Computed values

DFT-r2SCAN gives KNa2Zn2Sb4 (space group P4/nmm, No. 129) a least plasma energy over polarisations of 0.05 eV, a share of sunlight that a flat surface absorbs of 48 %, a plasmonic quality −ε1/ε2 at 555 nm of 0.00, a reflectance at 555 nm of 28 %, a transmittance of daylight through a film 10 nm thick of 61 % and a contrast of the reflectance between polarisations at 555 nm of 1 points.

r²SCAN+rVV10 predicts that Ca2HgN (space group R-3m, No. 166) has a least plasma energy over polarisations of 1.15 eV, a share of sunlight that a flat surface absorbs of 55 %, a plasmonic quality −ε1/ε2 at 1550 nm of 2.64, a reflectance at 1550 nm of 67 %, a transmittance of daylight through a film 10 nm thick of 53 % and a contrast of the reflectance between polarisations at 1550 nm of 69 points.

r²SCAN+rVV10 predicts that Ta2SiCS4 (space group P-3m1, No. 164) has a least plasma energy over polarisations of 0.17 eV, a share of sunlight that a flat surface absorbs of 60 %, a plasmonic quality −ε1/ε2 at 633 nm of 0.00 and a reflectance at 633 nm of 21 %.

DFT-r2SCAN gives ZnAl3 (space group Pm-3m, No. 221) (wavelength: 200, thickness: 10) a least plasma energy over polarisations of 11.86 eV, a reflectance at 200 nm of 91 %, a plasmonic quality −ε1/ε2 at 200 nm of 7.41, a lightness L* of 94, a redness a* of -1 and a yellowness b* of -2.

DFT-PBEsol gives CaMgPd (space group P4/nmm, No. 129) (wavelength: 800, thickness: 10) a least plasma energy over polarisations of 3.51 eV, a ratio of the second-greatest to the greatest of the three principal plasma energies of 1, a reflectance at 800 nm of 79 %, a plasmonic quality −ε1/ε2 at 800 nm of 1.38, a lightness L* of 87 and a redness a* of -1.

DFT-PBEsol gives monoclinic MoO2 (space group P21/c, No. 14) (wavelength: 633, thickness: 10) a least plasma energy over polarisations of 2.00 eV, a reflectance at 633 nm of 39 %, a plasmonic quality −ε1/ε2 at 633 nm of 0.07, a lightness L* of 56, a redness a* of 17 and a yellowness b* of 9.

DFT-r2SCAN gives Ca3YTe4 (space group Pm-3m, No. 221) (wavelength: 633, thickness: 10) a least plasma energy over polarisations of 3.27 eV, a width of the clear window above the lowest plasmon of 1.72 eV, a reflectance at 633 nm of 11 %, a plasmonic quality −ε1/ε2 at 633 nm of 0.00, a lightness L* of 46 and a redness a* of -2.

r²SCAN+rVV10 predicts that CuTe (space group F-43m, No. 216) has a least plasma energy over polarisations of 6.00 eV, a share of sunlight that a flat surface absorbs of 27 %, a plasmonic quality −ε1/ε2 at 633 nm of 4.28, a reflectance at 633 nm of 85 %, a transmittance of daylight through a film 10 nm thick of 85 % and a contrast of the reflectance between polarisations at 633 nm of 0 points.

r²SCAN+rVV10 predicts that HgTaS2 (space group Pbcm, No. 57) has a least plasma energy over polarisations of 1.00 eV, a share of sunlight that a flat surface absorbs of 63 %, a plasmonic quality −ε1/ε2 at 633 nm of 0.00, a reflectance at 633 nm of 29 %, a transmittance of daylight through a film 10 nm thick of 64 % and a contrast of the reflectance between polarisations at 633 nm of 29 points.

DFT-r2SCAN gives MgCuGe (space group P4/nmm, No. 129) a least plasma energy over polarisations of 4.82 eV, a share of sunlight that a flat surface absorbs of 40 %, a plasmonic quality −ε1/ε2 at 800 nm of 0.92, a reflectance at 800 nm of 70 %, a transmittance of daylight through a film 10 nm thick of 55 % and a contrast of the reflectance between polarisations at 800 nm of 28 points.

DFT-r2SCAN gives LiPd (space group R-3m, No. 166) (wavelength: 633, thickness: 10) a least plasma energy over polarisations of 3.42 eV, a reflectance at 633 nm of 59 %, a plasmonic quality −ε1/ε2 at 633 nm of 0.62, a lightness L* of 80, a redness a* of 0.00 and a yellowness b* of 3.

DFT-PBEsol predicts that Cs4C29 (space group P2/m, No. 10) (wavelength: 633, thickness: 10) has a least plasma energy over polarisations of 0.67 eV, a ratio of the second-greatest to the greatest of the three principal plasma energies of 0.91, a width of the clear window above the lowest plasmon of 0.00 eV, a reflectance at 633 nm of 15 %, a plasmonic quality −ε1/ε2 at 633 nm of 0.00 and a lightness L* of 36.